Simulation summary

| crystal | space group | system | method | remark | calculated E_gap [eV] |
|---|---|---|---|---|---|
| InI | Cmcm | - | HSE06@PBE | - | 1.68 |
| Ca2Cr2O5 | Pbam | ε_biax = +1% in the (001) plane | hybrid DFT (HSE06) | not the ground state | 1.73 |